Computed values

TiSO₅ (Pnma, no. 62) (shear strain of +3% between the [100] and [001] directions) was studied in PBE, where its elastic strain energy equals 1.177 meV/atom and its shear stress equals 0.960 GPa. Within PET-OMat-S (machine-learned potential), ordered W₀.₅Mo₀.₅N (P3̄m1, no. 164) ((0001) biaxial strain, ε = +1%) is found to have an elastic strain energy of 4.133 meV/atom and an average in-plane stress (tensile positive) of 6.411 GPa. Within r2SCAN+D3(BJ), NbMoSe₃Te (P3m1, no. 156) (+2% (0001) biaxial strain, out-of-plane dimension fixed) is found to have an elastic strain energy of 9.829 meV/atom and an average in-plane stress (tensile positive) of 3.617 GPa. Within PET-OMAD-S (machine-learned potential), InGaSb2 (Cm) (+1.2% biaxial strain in the (100) plane) is found to have an elastic strain energy of 2.581 meV/atom and an average in-plane stress (tensile positive) of 1.092 GPa.